Calculated properties

crystal	case	method	remark	quadrupole coupling C_Q of ¹⁷O [MHz]
amorphous InGaZnO4 of low density (5.53 g/cm³)	O atom (bonded to 1 In and 3 Zn; 3.90 Å from the defect) at an O vacancy (charge 0; the missing O was bonded to 1 Ga and 3 Zn; nearest metals Zn at 1.7 Å, Ga at 1.8 Å, Zn at 2.2 Å, Zn at 3.3 Å and Zn at 3.5 Å)	LAK on r2SCAN geometries	such values missed their lab check; a learned potential made the glass; the sign means little, as η is near 1	-3.18